K₂Zr₂SnO₇ (No. 62); r²SCAN; G-modulus 46 GPa; Young's modulus 117 GPa
Pd3PtAs8 (P21); r2SCAN+rVV10; compression modulus 132 GPa
GaAlSeS₂ (No. 158); HSE06; calculated band gap 3.4 eV
RbGa₃O₅ (No. 57); r²SCAN; enthalpy of formation -2.0 eV/atom
CsKC₈(0001) slab (No. 164); r2SCAN+rVV10; surface energy 0.1 J m⁻²
TlY₂BiO₇ (No. 20); r²SCAN; enthalpy of formation -2.2 eV/atom
Ta₂FeOsAl₂ (No. 123); r²SCAN; current spin polarization (I_maj − I_min)/(I_maj + I_min) 1 %; lowest plasma frequency ωp along any direction 2.97 eV; intraband plasma frequency maximised over crystal directions 4.58 eV; ρ0λ 12.4 10⁻¹⁶ Ω m²; ρλ along the best axis 10.0 10⁻¹⁶ Ω m²; (ρλ)_max (worst axis) 23.6 10⁻¹⁶ Ω m²
Co₂FeN₃ (No. 44); r²SCAN; compression modulus 180 GPa